{"formula": "(001)-oriented polar orthorhombic ZrO2 (space group Pca2_1) between short-circuited (110)-oriented molybdenum electrodes", "case": "8 cation planes thick, bcc Mo strained to fit the film, abrupt single-domain model, polarization counted from cubic fluorite, with 1/2 O removed and 1/2 N added for each outermost cation at its top interface, polarized away from the top interface, at the interface that the polarization points away from", "xc": "r²SCAN+rVV10", "remark": "not checked against measurements", "2D density of Zr(film)···Mo(electrode) close contacts [per nm²]": 26.3, "shortest distance from a film zirconium atom to an electrode molybdenum atom [Å]": 2.86, "interatomic distance averaged over Zr(film)···Mo(electrode) contacts [Å]": 3.46}